Within ωB97M-V//PBE0-D3(BJ), the gas-phase reaction Cr(iPr-amd)3 + H2O → Cr(OH)(iPr-amd)2 + HiPr-amd (iPr-amd: N,N'-diisopropylacetamidinato) (remark: not checked against measurements) is found to have a reaction Gibbs free energy at 500 K and 1 bar of 25 kJ/mol and a reaction Gibbs free energy at 700 K and 1 bar of 7 kJ/mol.